crystal	space group	system	functional	remark	result
Ti3VTe8	R-3m	sheet, 2 layers	rVV10	-	density of states within about 0.2 eV of the Fermi level 0.638 states/eV per atom; spin polarisation near the Fermi level 41.58 %; largest spin moment on one atom 1.418 μB
IrWO5	Amm2, no. 38	neutral vacant O site (Va_O) (next to 1 Ir and 1 W), 28-atom cell, from the pure elements	MS0	doubtful: it includes the strain energy of another functional's geometry	defect formation energy 3.80 eV